compound, symmetry, case, method, remark, result
tetragonal TaNaO3, P4/mbm, -, PBE, doubtful; without LO-TO splitting, highest phonon wavenumber at q = 0 (without LO–TO splitting) 894 1/cm
Sn2SSe, Pmn2_1, -, rev-vdW-DF2, -, E_f -0.53 eV/atom
Ga3As2Sb, P3m1, keeping the In3As2Sb lattice, PET-OMAD-S (machine-learned potential), -, bulk modulus 19 GPa
SiGe5N8, Pm, under biaxial strain of -3% in the (001) plane, r2SCAN, -, volume per atom 11.6 Å^3/atom
InAu4, P-6m2, -, PBE+D3(BJ), doubtful: it includes the strain energy of another functional's geometry, E_f 0.03 eV/atom
Si3C2Ge, Imm2, -2% biaxial strain in the (001) plane, PET-OMat-S (machine-learned potential), -, volume per atom 13.0 Å^3/atom
Hf3GeO8, Pm-3m, -, PBE+U, -, volume per atom 10.6 Å^3/atom
Zr2SrCaO6, P4/mmm, -, MACE-MPA-0 (machine-learned potential), -, volume per atom 14.6 Å^3/atom